Calculated properties

formula, system, method, avg. S-host bond length (S in atomic layer 2) [Å], mean S–host bond length in the third atomic layer (between the dimer rows) [Å], "d̄(S–host), third layer, under-row site [Å]", "⟨d(S–host)⟩, layer 4, between dimer rows [Å]", "average S–host bond length, ninth atomic layer [Å]"
otherwise bare Si(001)-2×1 surface with a full top layer of Ge atoms, "neutral S atom on Si's site, surface cell area 2.36 nm²", r²SCAN+rVV10, 2.43, 2.47, 2.38, 2.46, 2.45